Calculations on SbTaF$_8$ (space group Cmmm) with RPBE yield a computed band gap E$_g$ of 2.5 eV. Calculations on SnPBr (space group P3m1) with hybrid DFT (HSE06) yield a computed minimum direct band gap of 1.838 eV.